According to HSE06, monoclinic Ca$_3$Y$_3$AsP$_2$S$_3$ (#8) has a hole effective mass m$_h$* harmonically averaged over directions of 0.429 m0, a G$_{Hill}$ of 48.04 GPa, a Young's modulus E in the Hill approximation of 116.7 GPa, a CaYAsS–CaYPS mixing energy (R3m endmembers as reference) of 1.144 meV/atom, a Poisson's ratio (Hill) of 0.215 and a v$_L$ (polycrystal) of 6.029 km/s.
At the PBEsol level, ScAl2Te4 (Imma) shows a volume of 28.5 Å^3/atom.
At the r2SCAN level, a (100)-oriented monoclinic calcium iridium boride CaIrB surface (#12) (10.5 Å film) shows a DOS within ~0.2 eV of E$_F$ of 0.302 states/eV per atom.
At the HISS level, P-site As in tetragonal ScPSe (#129) (12.5% As) shows a calculated maximum gap around the Fermi energy of 0.592 eV and a calculated HOMO-LUMO energy gap ΔE$_{HL}$ of 0.592 eV.
According to HSE06, trigonal Mo-Cr compound Mo$_2$Cr (#164) (remark: doubtful: it includes the strain energy of another functional's geometry) has a formation energy per atom of 0.47 eV per atom.
At the r2SCAN level, Cu-site Au in hexagonal Co-Cu compound Co$_4$Cu (#187) (25% Au) shows a cell parameter a of 2.515 Å, a c lattice constant of 20.57 Å, an avg. dopant–NN distance (12 neighbors) of 2.667 Å and a ΔV/V (per-atom volumes) of 3.912 %.
According to r²SCAN+rVV10, tetragonal Cu-Ni compound Cu$_4$Ni (#87) has a formation energy per atom of 0.02 eV per atom.
At the r2SCAN level, monoclinic HfTiVTa2C5 (Pm) shows a mean Ti–neighbor distance (6 nearest neighbors) of 2.219 Å and a mean Hf–neighbor distance (6 nearest neighbors) of 2.247 Å.
At the PBEsol level, the (100) surface of VAu (P21/m) (5.5 Å film) shows a surface formation energy of 1.53 J/m2.
According to r2SCAN, Al-site Pb (next to 6 Al, 2 Cu and 6 Ru) in monoclinic Ru-Cu-Al compound Ru$_5$CuAl$_6$ (#12) (1 in 12) has a DOS within ~0.4 eV of E$_F$ of 0.448 states/eV per atom.
According to LDA, monoclinic BaCuSbSe$_3$ (#11) (remark: doubtful: it includes the strain energy of another functional's geometry) has a formation energy per atom of -0.83 eV per atom.
At the HSE06 level, Zr2CoPtCu2Al2 (P-4m2) shows a DOS within ~0.4 eV of E$_F$ of 0.455 states/eV per atom.